formula & case & theory & remark & result \\
\hline
SiH4 adsorbed on hydroxylated α-Al2O3(0001), with 15.3 bridging OH per nm² & coverage 0.73 per nm², intact & RPA+rSE@PBEsol//r²SCAN+rVV10 & not checked against measurements & adsorption energy, defined as E(adsorbate/surface) − E(surface) − E(free adsorbate) -0.29 eV \\
single Ru adatom at a B step (with a triangular microfacet) of Ru(0001), with Al in every third edge site & - & transition-state theory on PBEsol & the same calculation in r2SCAN+rVV10 missed its lab check on barriers; functionals disagree on its spin; the added element's arrangement is assumed; the prefactor is assumed, and may be tenfold off & exchange-mediated step-descent rate per path, 25 °C 4e+08 s⁻¹; exchange-mediated step-descent rate per path, 100 °C 2.5e+09 s⁻¹; exchange-mediated step-descent rate per path, 250 °C 2e+10 s⁻¹; exchange-mediated step-descent rate per path, 400 °C 6.2e+10 s⁻¹ \\
hydroxylated ($\bar{1}$11) surface of monoclinic ZrO$_{2}$, with 4.5 bridging OH groups per nm² & reaction O-[C3H9Si]* + Zr(NMe2)4 → O-Zr(NMe2)3* + [C3H9Si]NMe2 (Zr(NMe2)4 = tetrakis(dimethylamido)zirconium) at a full inhibitor layer of (dimethylamino)trimethylsilane (bound by SiMe3(NMe2) + H* → SiC3H9* + C2H7N; 3.0 per nm²), less one molecule per cell,, simulation cell cross-section 1.33 nm² & ωB97M-V//r²SCAN+rVV10 & not checked against measurements; the top may be a constrained point on the way into the layer & saddle-point energy relative to the isolated reactants 0.16 eV \\
Ag on Ta's site in amorphous Cu50Ta50 & mean over sites & RPBE on r²SCAN geometries & not checked against measurements; a learned potential made the glass; only 2 sites gave a value & E$_{f}$ of the substitutional defect relative to bulk Ag and bulk Ta 0.91 eV \\
SiClN(CH3)2 adsorbed on Si-terminated ZrSi2(021) (axes c < a < b) & - & optB88-vdW//rev-vdW-DF2 & the same calculation in rev-vdW-DF2 missed its lab check & ΔE$_{form}$ against gas-phase CH$_{4}$, NH$_{3}$, SiH$_{4}$, HCl and H$_{2}$ -0.46 eV \\
reaction TaCl5(g) + 11 SiH2Cl2(g) → TaSi2(s) + 9 SiHCl3(g) + 13/2 H2(g) & - & r²SCAN+rVV10//rev-vdW-DF2 & this method missed its lab check, putting depositions too far uphill & electronic reaction energy ΔE$_{r}$ -2.18 eV; reaction free energy at 200 °C with each gas at 1 bar -3.62 eV; reaction free energy at 300 °C with each gas at 1 bar -3.87 eV; reaction free energy at 400 °C with each gas at 1 bar -4.13 eV \\
Mo(PF$_{3}$)$_{2}$(ads) → Mo(PF$_{3}$)(ads) + PF$_{3}$(ads) on Si-terminated t-MoSi$_{2}$(112) & - & optB88-vdW//rev-vdW-DF2 & this method puts whole depositions too far uphill & energy of reaction with all species adsorbed separately 1.31 eV \\
gaseous HfCpCl & name: chloro(cyclopentadienyl)hafnium & r²SCAN-D4//ωB97X-D3(BJ) & a ground state's spin is unsure & E(triplet) − E(singlet) -0.03 eV \\